First-principles data

We ran HSE on InGaO3 (R3c) and found that its theoretical smallest valence-to-conduction band separation at the same k-point is 3.50 eV. In the lab, InGaO3 (β-Ga2O3 type, C2/m) shows a band gap of 3.3 eV (approximate). We ran r2SCAN+rVV10 on K2Sn2O3 (Pmmn) and found that its K0 is 31 GPa.